DFT results

| Formula | Method | Shortest nearest-neighbor distance across the interface [Å] | Interfacial dipole [eV] |
|---|---|---|---|
| rhombohedral Sb (01-15)/tetragonal BaSrTi2O6 (110) [perovskite (100)] interface | r2SCAN+rVV10 | 2.83 | -0.35 |
| P63/mcm Hf5Ge3(0001) on P63/mmc InSe(0001) | r2SCAN+rVV10 | 2.60 | -1.77 |
| tetragonal ZrAl3 (001)/cubic InSb (100) interface | r2SCAN+rVV10 | 2.83 | -0.92 |
| body-centered cubic W (110)/chalcopyrite-type ZnSnSb2 (110) interface | r2SCAN+rVV10 | 2.63 | 0.61 |